{"formula": "zinc-blende GaP", "sg": "F-43m", "case": "interstitial P, net spin 1 μB at charge 0 and 0 μB at charge -1", "xc": "DFT-r2SCAN", "remark": "such values missed their lab check", "Franck–Condon energy E_FC in final charge state 0, from the ground-state geometry of initial charge state -1 [eV]": 0.26, "dimensionless Huang–Rhys coupling constant S for the defect relaxing in charge state 0 from its charge -1 geometry": 21, "effective mode energy in charge state 0, one-dimensional 0/-1 configuration coordinate [meV]": 12, "Franck–Condon energy E_FC in final charge state -1, from the ground-state geometry of initial charge state 0 [eV]": 0.27, "dimensionless Huang–Rhys coupling constant S for the defect relaxing in charge state -1 from its charge 0 geometry": 16, "effective mode energy in charge state -1, one-dimensional 0/-1 configuration coordinate [meV]": 16}
{"formula": "monoclinic hafnium(IV) oxide", "case": "Ba_Hf–Hᵢ center, overall spin moment 1 μB when the defect charge is -2, 0 μB when it is -3", "xc": "DFT-r2SCAN", "remark": "one charge is never the lowest (negative U); such values missed their lab check", "Franck–Condon energy E_FC in final charge state -2, from the ground-state geometry of initial charge state -3 [eV]": 1.18, "dimensionless Huang–Rhys coupling constant S for the defect relaxing in charge state -2 from its charge -3 geometry": 40, "effective mode energy in charge state -2, one-dimensional -2/-3 configuration coordinate [meV]": 25, "Franck–Condon energy E_FC in final charge state -3, from the ground-state geometry of initial charge state -2 [eV]": 1.80, "dimensionless Huang–Rhys coupling constant S for the defect relaxing in charge state -3 from its charge -2 geometry": 55, "effective mode energy in charge state -3, one-dimensional -2/-3 configuration coordinate [meV]": 29}
{"formula": "beta-trisilicon tetranitride", "case": "Hf_Si–V_N center, N site with 3 Si ligands, mean bond length 1.73 Å, net spin moment 1 μB when the charge is +2 and 0 μB when it is +1", "xc": "HISS", "remark": "one charge is never the lowest (negative U); such values missed their lab check", "Franck–Condon energy E_FC in final charge state +2, from the ground-state geometry of initial charge state +1 [eV]": 1.46, "Franck–Condon energy E_FC in final charge state +1, from the ground-state geometry of initial charge state +2 [eV]": 1.72}
{"formula": "hexagonal lanthanum sesquioxide", "sg": "P3̄m1", "case": "point defect Sn_La, overall spin moment 1 μB when the defect charge is -2, 0 μB when it is -3", "xc": "DFT-r2SCAN", "remark": "one charge is never the lowest (negative U); the same atoms are lower as another defect; such values missed their lab check", "Franck–Condon energy E_FC in final charge state -2, from the ground-state geometry of initial charge state -3 [eV]": 0.86, "dimensionless Huang–Rhys coupling constant S for the defect relaxing in charge state -2 from its charge -3 geometry": 39, "effective mode energy in charge state -2, one-dimensional -2/-3 configuration coordinate [meV]": 16, "Franck–Condon energy E_FC in final charge state -3, from the ground-state geometry of initial charge state -2 [eV]": 0.89, "dimensionless Huang–Rhys coupling constant S for the defect relaxing in charge state -3 from its charge -2 geometry": 36, "effective mode energy in charge state -3, one-dimensional -2/-3 configuration coordinate [meV]": 19}
{"formula": "tetragonal HfSiO₄ (hafnium(IV) silicate)", "sg": "I4₁/amd", "case": "point defect Mn_Hf, overall spin moment 5 μB when the defect charge is +2, 4 μB when it is +1", "xc": "DD-r2SCAN", "remark": "the spin is unsure; from an extrapolated curve; such values missed their lab check", "Franck–Condon energy E_FC in final charge state +2, from the ground-state geometry of initial charge state +1 [eV]": 1.55}
{"formula": "AlN (aluminium nitride)", "case": "point defect Cl_N, overall spin moment 0 μB when the defect charge is +2, 1 μB when it is +1", "xc": "HISS", "remark": "from an extrapolated curve; such values missed their lab check", "Franck–Condon energy E_FC in final charge state +1, from the ground-state geometry of initial charge state +2 [eV]": 1.37, "dimensionless Huang–Rhys coupling constant S for the defect relaxing in charge state +1 from its charge +2 geometry": 22}
{"formula": "Ge (germanium)", "case": "V_Ge–Liᵢ center, overall spin moment 2 μB when the defect charge is -1, 1 μB when it is -2", "xc": "DFT-r2SCAN", "remark": "the spin is unsure; depends on the cell's size; less sure for a partly filled level; such values missed their lab check", "Franck–Condon energy E_FC in final charge state -1, from the ground-state geometry of initial charge state -2 [eV]": 0.03, "dimensionless Huang–Rhys coupling constant S for the defect relaxing in charge state -1 from its charge -2 geometry": 2.2, "effective mode energy in charge state -1, one-dimensional -1/-2 configuration coordinate [meV]": 14, "Franck–Condon energy E_FC in final charge state -2, from the ground-state geometry of initial charge state -1 [eV]": 0.03, "dimensionless Huang–Rhys coupling constant S for the defect relaxing in charge state -2 from its charge -1 geometry": 2.1, "effective mode energy in charge state -2, one-dimensional -1/-2 configuration coordinate [meV]": 16}
{"formula": "4H-carborundum", "case": "Mg_Si–V_Si center, Si(k) and Si(k) sites, total magnetization 1 μ_B (q = -1) and 2 μ_B (q = -2), metastable structure at q = -2", "xc": "DFT-HSE06", "remark": "the same atoms are lower as another defect; may be a broken-symmetry spin state; the spin is unsure; the pair isn't bound at some charges; such values missed their lab check", "Franck–Condon energy E_FC in final charge state -1, from the ground-state geometry of initial charge state -2 [eV]": 0.48, "dimensionless Huang–Rhys coupling constant S for the defect relaxing in charge state -1 from its charge -2 geometry": 8.6, "effective mode energy in charge state -1, one-dimensional -1/-2 configuration coordinate [meV]": 49, "Franck–Condon energy E_FC in final charge state -2, from the ground-state geometry of initial charge state -1 [eV]": 0.36, "dimensionless Huang–Rhys coupling constant S for the defect relaxing in charge state -2 from its charge -1 geometry": 7.2, "effective mode energy in charge state -2, one-dimensional -1/-2 configuration coordinate [meV]": 41}
{"formula": "Si (elemental silicon)", "case": "In_Si–Pt_Si center, overall spin moment 1 μB when the defect charge is 0, 0 μB when it is -1", "xc": "HISS", "remark": "such values missed their lab check", "Franck–Condon energy E_FC in final charge state 0, from the ground-state geometry of initial charge state -1 [eV]": 0.17, "dimensionless Huang–Rhys coupling constant S for the defect relaxing in charge state 0 from its charge -1 geometry": 13, "effective mode energy in charge state 0, one-dimensional 0/-1 configuration coordinate [meV]": 13, "Franck–Condon energy E_FC in final charge state -1, from the ground-state geometry of initial charge state 0 [eV]": 0.20, "dimensionless Huang–Rhys coupling constant S for the defect relaxing in charge state -1 from its charge 0 geometry": 14, "effective mode energy in charge state -1, one-dimensional 0/-1 configuration coordinate [meV]": 14}
{"formula": "α-quartz silicon(IV) oxide", "sg": "P3₂21", "case": "V_Si–Hᵢ center, overall spin moment 2 μB when the defect charge is +1, 1 μB when it is 0", "xc": "DFT-r2SCAN", "remark": "such values missed their lab check", "Franck–Condon energy E_FC in final charge state 0, from the ground-state geometry of initial charge state +1 [eV]": 4.04}
{"formula": "bixbyite In2O3", "sg": "Ia-3", "case": "Sn on In's site next to a vacancy of In, on the In site with 6 O neighbours at a mean 2.18 Å and the In site with 6 O neighbours at a mean 2.19 Å, net spin 1 μB at charge -1 and 0 μB at charge -2, in a metastable form at charge -2", "xc": "DFT-HSE06", "remark": "one charge is never the lowest (negative U); such values missed their lab check", "Franck–Condon energy E_FC in final charge state -1, from the ground-state geometry of initial charge state -2 [eV]": 0.86, "dimensionless Huang–Rhys coupling constant S for the defect relaxing in charge state -1 from its charge -2 geometry": 25, "effective mode energy in charge state -1, one-dimensional -1/-2 configuration coordinate [meV]": 30, "Franck–Condon energy E_FC in final charge state -2, from the ground-state geometry of initial charge state -1 [eV]": 1.10, "dimensionless Huang–Rhys coupling constant S for the defect relaxing in charge state -2 from its charge -1 geometry": 28, "effective mode energy in charge state -2, one-dimensional -1/-2 configuration coordinate [meV]": 35}
{"formula": "wurtzite ZnO", "sg": "P63mc", "case": "P on O's site, net spin 0 μB at charge +5 and 1 μB at charge +4, in a metastable form at charge +5", "xc": "DFT-r2SCAN", "remark": "it has rearranged away from the named sites; the same atoms are lower as another defect; one charge is never the lowest (negative U); an unsure charge correction; from an extrapolated curve; such values missed their lab check", "Franck–Condon energy E_FC in final charge state +4, from the ground-state geometry of initial charge state +5 [eV]": 0.94, "dimensionless Huang–Rhys coupling constant S for the defect relaxing in charge state +4 from its charge +5 geometry": 51}
{"formula": "monoclinic zirconium(IV) oxide", "case": "point defect Ga_Zr, net magnetization 2 μB (q = +1), 1 μB (q = 0), metastable geometry for q = +1", "xc": "HISS", "remark": "the same atoms are lower as another defect; from an extrapolated curve; such values missed their lab check", "Franck–Condon energy E_FC in final charge state +1, from the ground-state geometry of initial charge state 0 [eV]": 1.31, "dimensionless Huang–Rhys coupling constant S for the defect relaxing in charge state +1 from its charge 0 geometry": 34}
{"formula": "MgO (magnesium monoxide)", "case": "point defect Ga_Mg, overall spin moment 1 μB when the defect charge is 0, 0 μB when it is -1", "xc": "DFT-r2SCAN", "remark": "one charge is never the lowest (negative U); such values missed their lab check", "Franck–Condon energy E_FC in final charge state 0, from the ground-state geometry of initial charge state -1 [eV]": 1.41, "dimensionless Huang–Rhys coupling constant S for the defect relaxing in charge state 0 from its charge -1 geometry": 21, "effective mode energy in charge state 0, one-dimensional 0/-1 configuration coordinate [meV]": 60, "Franck–Condon energy E_FC in final charge state -1, from the ground-state geometry of initial charge state 0 [eV]": 1.25, "dimensionless Huang–Rhys coupling constant S for the defect relaxing in charge state -1 from its charge 0 geometry": 18, "effective mode energy in charge state -1, one-dimensional 0/-1 configuration coordinate [meV]": 64}
{"formula": "rutile SnO2", "sg": "P42/mnm", "case": "In on Sn's site, net spin 1 μB at charge 0 and 0 μB at charge -1", "xc": "DD-r2SCAN", "remark": "from an extrapolated curve; such values missed their lab check", "Franck–Condon energy E_FC in final charge state 0, from the ground-state geometry of initial charge state -1 [eV]": 1.22, "dimensionless Huang–Rhys coupling constant S for the defect relaxing in charge state 0 from its charge -1 geometry": 39}
{"formula": "β-Ga2O3", "sg": "C2/m", "case": "S on O's site next to a vacancy of O, on the O site with 3 Ga neighbours at a mean 1.91 Å and the O site with 3 Ga neighbours at a mean 1.91 Å, net spin 0 μB at charge +2 and 1 μB at charge +1, in a metastable form at charge +2", "xc": "DFT-HSE06", "remark": "one charge is never the lowest (negative U); such values missed their lab check", "Franck–Condon energy E_FC in final charge state +2, from the ground-state geometry of initial charge state +1 [eV]": 1.45}
{"formula": "cubic yttrium sesquioxide", "case": "point defect Si_Y, Y site with 6 O ligands, mean bond length 2.28 Å, net spin moment 1 μB when the charge is +2 and 0 μB when it is +1", "xc": "DD-r2SCAN", "remark": "such values missed their lab check", "Franck–Condon energy E_FC in final charge state +2, from the ground-state geometry of initial charge state +1 [eV]": 1.31, "dimensionless Huang–Rhys coupling constant S for the defect relaxing in charge state +2 from its charge +1 geometry": 35, "effective mode energy in charge state +2, one-dimensional +2/+1 configuration coordinate [meV]": 33, "Franck–Condon energy E_FC in final charge state +1, from the ground-state geometry of initial charge state +2 [eV]": 1.40, "dimensionless Huang–Rhys coupling constant S for the defect relaxing in charge state +1 from its charge +2 geometry": 35, "effective mode energy in charge state +1, one-dimensional +2/+1 configuration coordinate [meV]": 35}
{"formula": "monoclinic InGaZnO₄ (indium gallium zinc oxide)", "sg": "P2/m", "case": "W_In–V_Ga center, ordered-cation cell, In site, coordination number 6 (O), d_avg = 2.19 Å, M = 1 μB (q = +1), M = 0 μB (q = 0), metastable at q = +1", "xc": "DD-r2SCAN", "remark": "the same atoms are lower as another defect; such values missed their lab check", "Franck–Condon energy E_FC in final charge state +1, from the ground-state geometry of initial charge state 0 [eV]": 1.02, "dimensionless Huang–Rhys coupling constant S for the defect relaxing in charge state +1 from its charge 0 geometry": 43, "effective mode energy in charge state +1, one-dimensional +1/0 configuration coordinate [meV]": 19, "Franck–Condon energy E_FC in final charge state 0, from the ground-state geometry of initial charge state +1 [eV]": 1.34, "dimensionless Huang–Rhys coupling constant S for the defect relaxing in charge state 0 from its charge +1 geometry": 48, "effective mode energy in charge state 0, one-dimensional +1/0 configuration coordinate [meV]": 25}
{"formula": "GaN (gallium mononitride)", "case": "Li_Ga–Mg_Ga center, net magnetization 1 μB (q = 0), 2 μB (q = -1), metastable geometry for q = -1", "xc": "DFT-r2SCAN", "remark": "the spin is unsure; from an extrapolated curve; such values missed their lab check", "Franck–Condon energy E_FC in final charge state -1, from the ground-state geometry of initial charge state 0 [eV]": 0.99, "dimensionless Huang–Rhys coupling constant S for the defect relaxing in charge state -1 from its charge 0 geometry": 34}
{"formula": "HfZrO₄ (hafnium zirconate)", "sg": "Pc", "case": "point defect Sr_Hf, overall spin moment 1 μB when the defect charge is +1, 0 μB when it is 0", "xc": "DFT-r2SCAN", "remark": "the same atoms are lower as another defect; from an extrapolated curve; such values missed their lab check", "Franck–Condon energy E_FC in final charge state +1, from the ground-state geometry of initial charge state 0 [eV]": 0.80, "dimensionless Huang–Rhys coupling constant S for the defect relaxing in charge state +1 from its charge 0 geometry": 22}
{"formula": "alpha-Al2O3", "sg": "R-3c", "case": "vanadium (V, which isn't a vacancy) on Al's site, net spin 2 μB at charge 0 and 3 μB at charge -1", "xc": "DFT-r2SCAN", "remark": "such values missed their lab check", "Franck–Condon energy E_FC in final charge state 0, from the ground-state geometry of initial charge state -1 [eV]": 1.12, "dimensionless Huang–Rhys coupling constant S for the defect relaxing in charge state 0 from its charge -1 geometry": 12, "effective mode energy in charge state 0, one-dimensional 0/-1 configuration coordinate [meV]": 84, "Franck–Condon energy E_FC in final charge state -1, from the ground-state geometry of initial charge state 0 [eV]": 1.12, "dimensionless Huang–Rhys coupling constant S for the defect relaxing in charge state -1 from its charge 0 geometry": 13, "effective mode energy in charge state -1, one-dimensional 0/-1 configuration coordinate [meV]": 82}
{"formula": "zincblende SiGe", "sg": "F4̄3m", "case": "V_Ge–Oᵢ center, chemically ordered alloy, total spin moment of 1 μ_B in the -1 charge state and 0 μ_B in the -2 charge state", "xc": "HISS", "remark": "the same atoms are lower as another defect; such values missed their lab check", "Franck–Condon energy E_FC in final charge state -1, from the ground-state geometry of initial charge state -2 [eV]": 0.17, "dimensionless Huang–Rhys coupling constant S for the defect relaxing in charge state -1 from its charge -2 geometry": 11, "effective mode energy in charge state -1, one-dimensional -1/-2 configuration coordinate [meV]": 16, "Franck–Condon energy E_FC in final charge state -2, from the ground-state geometry of initial charge state -1 [eV]": 0.17, "dimensionless Huang–Rhys coupling constant S for the defect relaxing in charge state -2 from its charge -1 geometry": 11, "effective mode energy in charge state -2, one-dimensional -1/-2 configuration coordinate [meV]": 16}
{"formula": "C", "sg": "Fd-3m", "case": "interstitial N, net spin 1 μB at charge 0 and 0 μB at charge -1", "xc": "HISS", "remark": "such values missed their lab check", "Franck–Condon energy E_FC in final charge state 0, from the ground-state geometry of initial charge state -1 [eV]": 0.06, "dimensionless Huang–Rhys coupling constant S for the defect relaxing in charge state 0 from its charge -1 geometry": 0.64, "effective mode energy in charge state 0, one-dimensional 0/-1 configuration coordinate [meV]": 95, "Franck–Condon energy E_FC in final charge state -1, from the ground-state geometry of initial charge state 0 [eV]": 0.06, "dimensionless Huang–Rhys coupling constant S for the defect relaxing in charge state -1 from its charge 0 geometry": 0.64, "effective mode energy in charge state -1, one-dimensional 0/-1 configuration coordinate [meV]": 94}